DFT results

| Formula | System | Theory | Remark | Hafnium 4f7/2 core-electron binding energy shift (ΔCEBE) from the same level in the substrate [eV] |
|---|---|---|---|---|
| F-terminated monoclinic HfO2(001) (7.6 bridging F/nm²) | surface Hf atom (bonded to 4 O and 2 F, and to Br of the adsorbate; 1.1 Å below the adsorbate-free surface's top heavy atom) beside intact adsorbed HBr, surface coverage 0.95 nm⁻² | PBEsol ΔSCF on r²SCAN+rVV10 geometries | its lab check passed, but had no case like this; one of several forms of this termination; the surface is metastable, as it has a lower form; at best metastable, as a reacted form is lower; less sure for a transition metal in a compound | 0.19 |